Calculated properties

gas-phase ion-pair formation e⁻ + Hf(SiCl3)(NMe2)3 → Hf(NMe2)3⁺ + SiCl3⁻ + e⁻; PBE0-D3(BJ)//ωB97X-D3(BJ) (remark: not checked against measurements); thermochemical reaction threshold ΔE(0 K): 5.94 eV
gas-phase dissociative ionization e⁻ + Sb(NEtMe)2(OH) → Sb(NEtMe)(OH)⁺ + NEtMe + 2 e⁻; ωB97M-V//ωB97X-D3(BJ) (remark: not checked against measurements); thermochemical reaction threshold ΔE(0 K): 8.71 eV